delafossite copper indium oxide (R-3m), Au substituting for Cu, 1 of 7 replaced by hybrid DFT (HSE06) (remark: doubtful: it includes the strain energy of another functional's geometry) → ΔE_sub 0.87 eV
Au6AgSn5 (Pm) by hybrid DFT (HSE06) (remark: doubtful: the cells may differ in a second way, such as a distortion that only some of them made, so their differences needn't come from the stated change) → DOS within ~0.4 eV of EF 0.289 states/eV per atom
KInI3 (R3) by r2SCAN+D3(BJ) → atomic volume 43.4 A^3/atom
MnO2 (I4/m), (110) surface, 20.6 Å film by hybrid DFT (HSE06) (remark: not the ground state) → calculated energy gap 1.64 eV; vs measured: bulk MnO2 (α, I4/m): band gap 1.3 eV
Zn2Sn2PAs3 (C2), S substituting for P, 1 of 4 replaced by DFT (r2SCAN) (remark: doubtful) → ΔE_sub 0.12 eV
CoPt2Al (P4/mmm), Pb substituting for Al, 1 of 8 replaced by DFT (PBEsol) → DOS within ~0.4 eV of EF 1.027 states/eV per atom, spin polarization near the Fermi level -59.43 %, net spin magnetisation per cell 13.94 μ_B, maximum atom-resolved spin moment 1.527 μ_B
CsKPdH4 (I-4m2), Sr substituting for Cs, 1 of 4 replaced by r2SCAN+D3(BJ) (remark: doubtful) → net spin magnetisation per cell 0.200 μ_B, maximum atom-resolved spin moment 0.011 μ_B
Rh3In2S2 (R-3m) by mBEEF → DOS within ~0.4 eV of EF 0.421 states/eV per atom
HfPdSi (P21/m), (010) surface, 3.9 Å film by HSE12s → calculated minimum direct energy gap 0.428 eV
FePtNi2 (I4/mmm), neutral Pt-on-Ni antisite (site 2 of 2), 48-atom cell by DFT (PBEsol) → DOS within ~0.4 eV of EF 0.914 states/eV per atom, spin polarization near the Fermi level -49.39 %, net spin magnetisation per cell 56.22 μ_B, maximum atom-resolved spin moment 3.040 μ_B
alpha-zirconium monosilicide, (110) facet, slab thickness = 8.3 Å by DFT (r2SCAN) → ⟨dNN⟩ 2.557 Å, film thickness t from the outermost nuclear positions 8.075 Å, minimum interatomic distance 2.367 Å
Cu2NiO3 (Pmmn), (100) surface, 7.9 Å film by DFT (r2SCAN) (remark: not the ground state) → ⟨dNN⟩ 1.901 Å, film thickness t from the outermost nuclear positions 5.987 Å, minimum interatomic distance 1.853 Å